Computed values

DD-PBE0 on r2SCAN geometries predicts that zinc interstitial in amorphous SiO2 (Fermi level at mid-gap) (remark: not checked against measurements; a learned potential made the glass; no lower charge was tried) has an energetically favored charge state of 0.00 e. DFT-r2SCAN predicts that one extra In atom in carbon-doped silicon oxide (SiCOH) with a 1:3 methyl-to-Si ratio (Fermi level at mid-gap) (remark: not checked against measurements; the glass is a bond-switching model) has an energetically favored charge state of 1 e. DFT-r2SCAN predicts that an extra ruthenium atom in amorphous SiO2 with an OH content of one group per six Si atoms (Fermi level at mid-gap) (remark: not checked against measurements; the glass is a bond-switching model) has an energetically favored charge state of 1 e. DD-PBE0 on r2SCAN geometries gives one extra Mg atom in carbon-doped silicon oxide (SiCOH) with a 1:3 methyl-to-Si ratio (Fermi level at mid-gap) (remark: not checked against measurements; the glass is a bond-switching model) an energetically favored charge state of 2 e. HSE06 on r2SCAN geometries gives an extra Al atom in amorphous MgSiO3 (Fermi level at mid-gap) (remark: not checked against measurements; a learned potential made the glass) an energetically favored charge state of 3 e. HSE06 on r2SCAN geometries predicts that an Ba-atom interstitial in amorphous SiCN:H film material with hydrogen concentration of 39 at.% (Fermi level at mid-gap) (remark: not checked against measurements; the glass is a bond-switching model; no lower charge was tried) has an energetically favored charge state of 0.00 e. HSE06 on r2SCAN geometries gives interstitial O at the P core of the Lomer edge dislocation in GaP (space group F-43m) (Burgers vector 1/2⟨110⟩, line along ⟨110⟩, glide plane (001), core structure: 5/7 ring, one defect per 15.4 Å of line) (remark: not checked against measurements; the crystal between the cell's cores is strongly sheared) a stable q (core site, EF − EV = Eg/2) of 0.00 e, a ground-state charge of the defect in bulk material away from the dislocation, EF at the middle of the band gap of 0.00 e, an ε(0/-2) − E_VBM,bulk at the core of 1.24 eV and a bulk defect level (0/-2) above Ev of 2.02 eV. HSE06 on r2SCAN geometries gives the Ge vacancy at the perfect screw dislocation in Ge (space group Fd-3m) (Burgers vector 1/2⟨110⟩, line along ⟨110⟩, core structure: glide set, reconstructed with a double period, one defect per 16.1 Å of line) (remark: not checked against measurements; an electronic state is unsure) a stable q (core site, EF 48% of the way from VBM to CBM) of 0.00 e, a ground-state charge of the defect in bulk material away from the dislocation, Fermi level 48% of the gap above the valence band edge of -2 e, a bulk defect level (0/-1) above Ev of 0.23 eV, a bulk defect level (-1/-2) above Ev of 0.34 eV and a bulk defect level (-2/-3) above Ev of 0.56 eV. HSE06 on r2SCAN geometries predicts that In on Zn's site at the threading mixed (a+c) dislocation in ZnO (space group P6_3mc) (Burgers vector 1/3⟨11-23⟩, line along [0001], glide plane (1-100), lowest core structure found, one defect per 10.4 Å of line) (remark: not checked against measurements) has a stable q (core site, EF − EV = Eg/2) of 1 e and a ground-state charge of the defect in bulk material away from the dislocation, EF at the middle of the band gap of 1 e. HSE06 on r2SCAN geometries predicts that interstitial Si at the C core of the basal 30° Shockley partial in SiC (space group P6_3mc) (4H polytype, Burgers vector 1/3⟨1-100⟩, line along ⟨11-20⟩, glide plane (0001), core structure: glide set, with its core atoms paired along the line, one defect per 12.3 Å of line) (remark: not checked against measurements) has a stable q (core site, EF − EV = Eg/2) of 0.00 e, a ground-state charge of the defect in bulk material away from the dislocation, EF at the middle of the band gap of 2 e, an ε(+2/+1) − E_VBM,bulk at the core of 1.37 eV, an ε(+1/0) − E_VBM,bulk at the core of 1.50 eV, a bulk defect level (+3/+2) above Ev of 0.87 eV and a bulk defect level (+2/0) above Ev of 2.17 eV. HSE06 on r2SCAN geometries predicts that K_i in a-C:H with 36 at.% H (Fermi level at mid-gap) (remark: not checked against measurements; the glass is a bond-switching model) has an energetically favored charge state of 1 e. DD-PBE0 on r2SCAN geometries predicts that an interstitial Cd atom in fluorinated silicate glass (SiOF) containing 7% F (Fermi level at mid-gap) (remark: not checked against measurements; the glass is a bond-switching model; no lower charge was tried) has an energetically favored charge state of 1 e. DFT-r2SCAN predicts that an Mg-atom interstitial in amorphous SiCN:H film material with hydrogen concentration of 39 at.% (Fermi level at mid-gap) (remark: not checked against measurements; the glass is a bond-switching model; no lower charge was tried) has an energetically favored charge state of 0.00 e. r2SCAN+rVV10 on r2SCAN geometries predicts that copper interstitial in amorphous Y2Si2O7 (Fermi level at mid-gap) (remark: not checked against measurements; a learned potential made the glass) has an energetically favored charge state of 1 e. HSE06 on r2SCAN geometries predicts that an extra Mo atom in amorphous Si2N2O (Fermi level at mid-gap) (remark: not checked against measurements; a learned potential made the glass; no lower charge was tried; the guest binds to a flaw of the glass in some cells) has an energetically favored charge state of 0.00 e. r2SCAN+rVV10 on r2SCAN geometries gives aluminum interstitial in amorphous Ta2O5 (Fermi level at mid-gap) (remark: not checked against measurements; a learned potential made the glass) an energetically favored charge state of 3 e. PBEsol on r2SCAN geometries predicts that ruthenium interstitial in amorphous Ta3N5 (Fermi level at mid-gap) (remark: not checked against measurements; a learned potential made the glass) has an energetically favored charge state of 2 e. DD-PBE0 on r2SCAN geometries predicts that one Rh atom incorporated in the a-SiC:H network with 42% H (Fermi level at mid-gap) (remark: not checked against measurements; the glass is a bond-switching model; no lower charge was tried) has an energetically favored charge state of -1 e. PBEsol on r2SCAN geometries predicts that one Na atom incorporated in the a-SiC:H network with 42% H (Fermi level at mid-gap) (remark: not checked against measurements; the glass is a bond-switching model) has an energetically favored charge state of 1 e. HSE06 on r2SCAN geometries predicts that Te on Si's site at the Frank partial of interstitial type in Si (space group Fd-3m) (Burgers vector 1/3⟨111⟩, line along ⟨110⟩, fault plane (111), core structure: 5/7 ring, with every atom fourfold, one defect per 15.4 Å of line) (remark: not checked against measurements) has a stable q (core site, EF − EV = Eg/2) of 1 e, a ground-state charge of the defect in bulk material away from the dislocation, EF at the middle of the band gap of 2 e, an ε(+1/0) − E_VBM,bulk at the core of 0.66 eV, a bulk defect level (+2/+1) above Ev of 0.76 eV and a bulk defect level (+1/0) above Ev of 1.03 eV. PBEsol on r2SCAN geometries predicts that an extra Al atom in amorphous ZrO2 (Fermi level at mid-gap) (remark: not checked against measurements; a learned potential made the glass) has an energetically favored charge state of 3 e. r2SCAN+rVV10 on r2SCAN geometries gives an isolated Ga atom dissolved in a-SiOC (9% C, no H) (Fermi level at mid-gap) (remark: not checked against measurements; the glass is a bond-switching model) an energetically favored charge state of 1 e. DD-PBE0 on r2SCAN geometries predicts that an isolated Ru atom dissolved in a-SiOC (9% C, no H) (Fermi level at mid-gap) (remark: not checked against measurements; the glass is a bond-switching model) has an energetically favored charge state of 0.00 e. r2SCAN+rVV10 on r2SCAN geometries gives ruthenium interstitial in amorphous Si2N2O (Fermi level at mid-gap) (remark: not checked against measurements; a learned potential made the glass; no lower charge was tried; the guest binds to a flaw of the glass in some cells) an energetically favored charge state of -1 e. r2SCAN+rVV10 on r2SCAN geometries gives potassium interstitial in amorphous GeO2 (Fermi level at mid-gap) (remark: not checked against measurements; a learned potential made the glass) an energetically favored charge state of 1 e. HSE06 on r2SCAN geometries predicts that Fe on Ga's site at the Ga core of the 30° Shockley partial in GaAs (space group F-43m) (Burgers vector 1/6⟨112⟩, line along ⟨110⟩, glide plane (111), core structure: glide set, with its core atoms paired along the line, one defect per 16.0 Å of line) (remark: not checked against measurements) has a stable q (core site, EF − EV = Eg/2) of 1 e, a ground-state charge of the defect in bulk material away from the dislocation, EF at the middle of the band gap of -1 e and a bulk defect level (0/-1) above Ev of 0.36 eV. PBEsol on r2SCAN geometries predicts that an extra K atom in hydrogenated amorphous silicon carbonitride (SiCN:H) with 21% H (Fermi level at mid-gap) (remark: not checked against measurements; the glass is a bond-switching model; the guest binds to a flaw of the glass in some cells) has an energetically favored charge state of 1 e. PBEsol on r2SCAN geometries predicts that sodium interstitial in amorphous Y2Si2O7 (Fermi level at mid-gap) (remark: not checked against measurements; a learned potential made the glass) has an energetically favored charge state of 1 e. DD-PBE0 on r2SCAN geometries predicts that an extra Zn atom in amorphous SiOₓ with x = 1.5 (Fermi level at mid-gap) (remark: not checked against measurements; the glass is a bond-switching model; no lower charge was tried) has an energetically favored charge state of 0.00 e. r2SCAN+rVV10 on r2SCAN geometries gives an extra Li atom in amorphous La2Si2O7 (Fermi level at mid-gap) (remark: not checked against measurements; a learned potential made the glass) an energetically favored charge state of 1 e. DFT-r2SCAN gives an extra Cu atom in amorphous ZrO2 (Fermi level at mid-gap) (remark: not checked against measurements; a learned potential made the glass) an energetically favored charge state of 1 e. DD-PBE0 on r2SCAN geometries predicts that an extra lanthanum atom in organosilicate glass (SiCOH) in which every Si bears one methyl group (Fermi level at mid-gap) (remark: not checked against measurements; the glass is a bond-switching model; a higher charge may be more stable) has an energetically favored charge state of 1 e.